Calculated properties

Calculations on LiZr5Ga3 (R-3c, no. 167) with r2SCAN meta-GGA yield a ρ of 6.41 g/cm^3, an energy above the convex hull of competing phases of 68 meV/atom, an atomization energy per atom of 4.73 eV per atom and an electronic DOS g(EF) of 0.45 per eV per atom.
With r2SCAN+U, we obtain for Fe2O3 (I212121) a magnetization M of 0.50 μB per atom. Measurements on Fe2O3 (maghemite (γ)) find a saturation moment per atom of 0.486 μB (0 K).
With r2SCAN meta-GGA, we obtain for WRe3C (P-6m2, no. 187) a magnetization M of 0.00 μB per atom.
With PBE linear response, we obtain for Fe3Rh (Pm-3m) (transition: Curie) a Curie-Weiss temperature from linear response of 1270 K and a magnon band width W_mag (linear-response method) of 574 meV.